At the r2SCAN level, polar orthorhombic (Pca21) HfO2 with Ti on 6.25% of the cation sites ((001) film at +2% biaxial strain, one quasi-random Hf30Ti2O64 cell, uniform polarization reversal with the polar and spacer layers swapping roles) (remark: not checked against measurements) shows an energy difference between the reversed and initial states at fixed dopant positions of 0.0 meV per formula unit and a half the switched polarization along c of 39.8 μC cm⁻².
According to HISS, a Ge vacancy near the interface of SiO2 on relaxed Si0.25Ge0.75(001) (2.1 Å into the Si0.25Ge0.75 from interface 2, at a site bonded to 2 Ge + 2 Si) (remark: one site in one model; one charge is only metastable; not converged with the cell's size; the same calculation in HSE06 missed its lab check) has a (+1/0) charge transition level above the VBM of Si$_{0.25}$Ge$_{0.75}$ of -0.04 eV.